r2SCAN meta-GGA run on PdHg4 [Im-3m] finished: nearest neighbours (Pd–Hg) = 2.72 Å
r2SCAN meta-GGA run on MnZr2Mg [P4/mmm] finished: site moments (Zr) = -0.50 μB, site moments (Mn) = 3.68 μB